DFT results

According to DFT-r2SCAN, oxygen interstitial defect in a-In-Zn-O, In/Zn = 1/1 (at a site where it rests at charge 0 as a peroxide ion, with O bonded to Zn at 1.97 Å, In at 2.33 Å, In at 2.40 Å, and O bonded to In at 2.17 Å, Zn at 2.35 Å, In at 2.38 Å) (remark: a learned potential made the glass; not checked against measurements, and a related check on crystals missed; a single hole may be bound too weakly; one site in one model) has an effective two-electron correlation energy (U_eff) of -0.13 eV. According to ωB97M-V//ωB97X-D3(BJ), gaseous OCH2CF3 (name: 2,2,2-trifluoroethoxyl radical) has a ΔE for cation relaxation from the neutral equilibrium structure to a rearranged structure of -3.83 eV and a ΔE for anion relaxation from the neutral equilibrium structure of -0.20 eV.